Calculated properties

Compound  Case  Theory  Remark  ¹⁷O quadrupole coupling constant (C_Q) [MHz]
InGaZnO$_4$ (amorphous, low density, 4.75 g/cm³)  O atom (bonded to 1 In and 2 Zn; 3.60 Å from the defect) at an O vacancy (charge 0; the missing O was bonded to 1 In, 1 Ga and 1 Zn; nearest metals In at 1.7 Å, Ga at 1.7 Å, Zn at 2.4 Å, Ga at 3.0 Å and Zn at 3.7 Å)  HSE06 on r2SCAN geometries  such values missed their lab check; a learned potential made the glass  5.67
a-InZnO (In:Zn = 1:1)  O atom (bonded to 2 In and 1 Zn at 2.05 to 2.14 Å), melt-quench model no. 1, without defects  LAK on r2SCAN geometries  such values missed their lab check; a learned potential made the glass  4.85